- Sc2MoC2Cl [P63/mmc]: r2SCAN formation energy from the elements -0.98 eV atom⁻¹
- Fe7AlB6 [Amm2]: r2SCAN formation energy from the elements -0.27 eV atom⁻¹
- AlNi$_{15}$TlSi$_7$O$_{32}$ [Cm, #8]: r2SCAN+U formation energy from the elements -2.01 eV atom⁻¹
- SbAs$_3$O$_6$ [P2$_1$2$_1$2$_1$, #19]: PBEsol formation energy from the elements -1.23 eV atom⁻¹
- AlMgNaB$_{26}$C$_6$N$_{20}$ [P3, #143]: r2SCAN formation energy from the elements -0.97 eV atom⁻¹
- GaIrMg$_2$ [P6$_3$/mmc, #194]: r2SCAN formation energy from the elements -0.51 eV atom⁻¹
- Mg$_7$Si$_6$PoF$_{42}$ [R$\bar{3}$, #148]: r2SCAN formation energy from the elements -3.50 eV atom⁻¹
- Pb2MgNb2O10 [P21]: r2SCAN formation energy from the elements -2.14 eV atom⁻¹